First-principles data

Task: estimate the r2SCAN meta-GGA result for tetragonal CaIrSn₃ (No. 107).
Answer: formation energy per atom -0.42 eV/atom

Task: estimate the r²SCAN+rVV10 result for tetragonal CaLaBi (No. 139).
Answer: site-projected magnetic moment of La 0.26 μB

Q: What does r²SCAN+rVV10 give for CsEuAg2Te4 (P4mm)?
A: The Ag–Te nearest-neighbor distance is 2.81 Å, the nearest-neighbour spacing d(Te–Te) is 3.17 Å, the Eu–Te nearest-neighbor distance is 3.32 Å and the Cs–Te nearest-neighbor distance is 3.73 Å.

Task: estimate the r2SCAN meta-GGA result for tetragonal Zr₅HgIn₄ (No. 123).
Answer: computed band gap 0.00 eV

Q: What does r2SCAN meta-GGA give for tetragonal Mg₄AgIn₃ (No. 123)?
A: The real part of the dielectric function at 633 nm is -32 and the imaginary part of the relative permittivity at 633 nm is 14.

Task: estimate the r²SCAN+U+rVV10 shifted to the HSE06 gap result for monoclinic KMoCl₆ (No. 15).
Answer: index of refraction for b-polarized light (589 nm) 2.45, RI at 589 nm (26° from the c axis) 2.49 and refractive index for 589 nm light polarised at an angle of 32° to the a-axis 2.78

Task: estimate the r2SCAN meta-GGA result for SrMg4Sn3 (P4/mmm).
Answer: ⟨V_Bader⟩(Sr) 22.4 Å3, ⟨V_Bader⟩(Mg) 8.2 Å3 and ⟨V_Bader⟩(Sn) 54.3 Å3

Q: What does r2SCAN meta-GGA give for orthorhombic LiCaN (No. 62)?
A: The Pugh's ratio B/G is 1.74, the speed of longitudinal sound waves is 7.46 km/s, the shear wave velocity is 4.26 km/s, the average sound velocity is 4.73 km/s, the Debye temperature (ΘD) is 583 K and the κ_min is 1.5 W/(m·K).